formula  theory  remark  300 °C reverse rate constant per site at unit coverages, log10(k/s⁻¹)
decomposition of adsorbed Ir(C2H5)Cl2 to adsorbed IrCl2 and adsorbed C2H5 on the Ir(111) surface  harmonic transition-state theory on r2SCAN+rVV10//rev-vdW-DF2  the same calculation in rev-vdW-DF2 missed its lab check on barriers; a bond is so stretched that an adsorbate may be little more than its pieces; only an estimate, as no saddle converged  6.6
reaction MoO2(C2H5)I* + H* → MoO2I* + C2H6* on the Mo(110) surface  harmonic transition-state theory on RPBE//rev-vdW-DF2  a bond is so stretched that an adsorbate may be little more than its pieces; only an estimate, as no saddle converged  10.9